Simulation summary

- FeCo2Ni (P4/mmm): LAK magnetization M 1.82 μB per atom
- BaCaMn<sub>2</sub>O<sub>6</sub> (Fm-3m, No. 225): PBE (remark: not the ground state) magnetization M 0.60 μB per atom
- ReCoCuPb (F-43m, No. 216), in the unit cell of MnCoCuPb: PBE magnetization M 0.70 μB per atom
- ZrVAl6 (P4/mmm), +0.75% shear strain between [110] and [001]: PBEsol magnetization M 0.20 μB per atom
- ZrFe<sub>6</sub>Ge<sub>6</sub> (P6/mmm, No. 191), -2.4% biaxial strain parallel to (11-20): PBEsol magnetization M 0.53 μB per atom
- MnPd<sub>2</sub>As (Fm-3m, No. 225): MS2 magnetization M 1.09 μB per atom
- Zr<sub>3</sub>VO<sub>8</sub> (Pm-3m, No. 221), at 4 GPa: HSE06 magnetization M 0.08 μB per atom
- TiCr<sub>2</sub>Ge<sub>6</sub> (C222, No. 21): BLYP magnetization M 0.28 μB per atom
- BaGd (Pm-3m, No. 221), +2% biaxial strain parallel to (001): r2SCAN magnetization M 4.03 μB per atom
- NaCoF<sub>4</sub> (Cmmm, No. 65), -1.5% biaxial strain parallel to (001): HSEsol magnetization M 0.67 μB per atom
- Ir2CoPtAl4 (Cmmm): LDA magnetization M 0.07 μB per atom
- Fe<sub>3</sub>Pt<sub>2</sub>Ni<sub>3</sub> (Pmmm, No. 47), -1% biaxial strain parallel to (010): PBE magnetization M 1.40 μB per atom
- Ba<sub>2</sub>FeTaO<sub>6</sub> (barium iron tantalate) (P4/mmm, No. 123), -4.5% uniaxial strain parallel to [110]: SCAN (remark: not the ground state) magnetization M 0.47 μB per atom
- NiCu<sub>9</sub> (P-6m2, No. 187), +1% uniaxial strain parallel to [11-20]: PBEsol magnetization M 0.01 μB per atom
- L12 Ni<sub>3</sub>Fe (Pm-3m, No. 221), +1% biaxial strain parallel to (001): rev-vdW-DF2 magnetization M 1.16 μB per atom [experiment: unstrained Ni3Fe (Cu3Au type, Pm-3m): saturation moment per atom 1.2 μB (ordered, approximate)]
- PdCrO3 (C2/c): PBE+U magnetization M 0.40 μB per atom